DFT results

## gaseous PhOMe, name: anisole
binary-encounter-Bethe (BEB) theory on Hartree-Fock orbitals with an ωB97M-V threshold results
remark: not checked against measurements
electron-impact total ionization cross section (TICS) at 10 eV: 0.465 Å²
electron-impact total ionization cross section (TICS) at 12 eV: 1.20 Å²
electron-impact total ionization cross section (TICS) at 15 eV: 2.53 Å²
electron-impact total ionization cross section (TICS) at 20 eV: 5.61 Å²
electron-impact total ionization cross section (TICS) at 30 eV: 10.7 Å²
electron-impact total ionization cross section (TICS) at 50 eV: 15.3 Å²

## gaseous MoO2(NMe2)2, name: bis(dimethylamido)dioxomolybdenum
binary-encounter-Bethe (BEB) theory on Hartree-Fock orbitals with an ωB97M-V threshold results
remark: not checked against measurements; Hartree-Fock's electronic state may differ from DFT's
electron-impact total ionization cross section (TICS) at 10 eV: 0.295 Å²
electron-impact total ionization cross section (TICS) at 12 eV: 0.721 Å²
electron-impact total ionization cross section (TICS) at 15 eV: 1.92 Å²
electron-impact total ionization cross section (TICS) at 20 eV: 5.95 Å²
electron-impact total ionization cross section (TICS) at 30 eV: 12.7 Å²
electron-impact total ionization cross section (TICS) at 50 eV: 18.9 Å²

## gaseous ZnH(vinyl), name: hydrido(vinyl)zinc
binary-encounter-Bethe (BEB) theory on Hartree-Fock orbitals with an ωB97M-V threshold results
remark: not checked against measurements
electron-impact total ionization cross section (TICS) at 10 eV: 0.00166 Å²
electron-impact total ionization cross section (TICS) at 12 eV: 0.485 Å²
electron-impact total ionization cross section (TICS) at 15 eV: 1.51 Å²
electron-impact total ionization cross section (TICS) at 20 eV: 3.23 Å²
electron-impact total ionization cross section (TICS) at 30 eV: 5.65 Å²
electron-impact total ionization cross section (TICS) at 50 eV: 7.62 Å²

## gaseous AlBr, name: aluminium monobromide
binary-encounter-Bethe (BEB) theory on Hartree-Fock orbitals with an ωB97M-V threshold results
remark: not checked against measurements
electron-impact total ionization cross section (TICS) at 10 eV: 0.240 Å²
electron-impact total ionization cross section (TICS) at 12 eV: 0.977 Å²
electron-impact total ionization cross section (TICS) at 15 eV: 2.55 Å²
electron-impact total ionization cross section (TICS) at 20 eV: 4.69 Å²
electron-impact total ionization cross section (TICS) at 30 eV: 6.81 Å²
electron-impact total ionization cross section (TICS) at 50 eV: 7.83 Å²

## gaseous AlMe2(OSiH3), name: dimethyl(siloxo)aluminium
binary-encounter-Bethe (BEB) theory on Hartree-Fock orbitals with an ωB97M-V threshold results
remark: not checked against measurements
electron-impact total ionization cross section (TICS) at 10 eV: 0.00972 Å²
electron-impact total ionization cross section (TICS) at 12 eV: 0.296 Å²
electron-impact total ionization cross section (TICS) at 15 eV: 1.48 Å²
electron-impact total ionization cross section (TICS) at 20 eV: 4.86 Å²
electron-impact total ionization cross section (TICS) at 30 eV: 9.58 Å²
electron-impact total ionization cross section (TICS) at 50 eV: 13.2 Å²

## gaseous GaH3(PMe3), name: trihydrido(trimethylphosphine)gallium
binary-encounter-Bethe (BEB) theory on Hartree-Fock orbitals with an ωB97M-V threshold results
remark: not checked against measurements
electron-impact total ionization cross section (TICS) at 10 eV: 0.290 Å²
electron-impact total ionization cross section (TICS) at 12 eV: 1.44 Å²
electron-impact total ionization cross section (TICS) at 15 eV: 3.12 Å²
electron-impact total ionization cross section (TICS) at 20 eV: 6.72 Å²
electron-impact total ionization cross section (TICS) at 30 eV: 11.9 Å²
electron-impact total ionization cross section (TICS) at 50 eV: 15.9 Å²

## gaseous RuBr4, name: ruthenium tetrabromide
binary-encounter-Bethe (BEB) theory on Hartree-Fock orbitals with an ωB97M-V threshold results
remark: not checked against measurements; Hartree-Fock's electronic state may differ from DFT's
electron-impact total ionization cross section (TICS) at 10 eV: 0.212 Å²
electron-impact total ionization cross section (TICS) at 12 eV: 0.966 Å²
electron-impact total ionization cross section (TICS) at 15 eV: 3.64 Å²
electron-impact total ionization cross section (TICS) at 20 eV: 8.62 Å²
electron-impact total ionization cross section (TICS) at 30 eV: 14.6 Å²
electron-impact total ionization cross section (TICS) at 50 eV: 19.0 Å²

## gaseous SnH3(tBu), name: (tert-butyl)trihydridotin
binary-encounter-Bethe (BEB) theory on Hartree-Fock orbitals with an ωB97M-V threshold results
remark: not checked against measurements
electron-impact total ionization cross section (TICS) at 10 eV: 0.151 Å²
electron-impact total ionization cross section (TICS) at 12 eV: 0.548 Å²
electron-impact total ionization cross section (TICS) at 15 eV: 2.19 Å²
electron-impact total ionization cross section (TICS) at 20 eV: 5.89 Å²
electron-impact total ionization cross section (TICS) at 30 eV: 11.2 Å²
electron-impact total ionization cross section (TICS) at 50 eV: 15.1 Å²